Computed values

| compound | symmetry | method | result |
|---|---|---|---|
| cubic Rb₂KMoF₆ | Fm3̄m, No. 225 | r²SCAN+U | electrons per atom (filled shells, Rb 4p) 6.0; band centre from the valence band top (filled shells, Rb 4p) -10.45 eV; electrons per atom (filled shells, K 3p) 6.0; band centre from the valence band top (filled shells, K 3p) -11.96 eV; electrons per atom (filled shells, Mo 4d) 3.9; band centre from the valence band top (filled shells, Mo 4d) -2.46 eV |
| orthorhombic Sr₂Mg₃Bi₄ | Cmce, No. 64 | r²SCAN+rVV10 | electrons per atom (filled shells, Bi 6s) 1.9; band centre from the Fermi level (filled shells, Bi 6s) -10.56 eV; electrons per atom (filled shells, Bi 6p) 4.5; band centre from the Fermi level (filled shells, Bi 6p) -2.06 eV |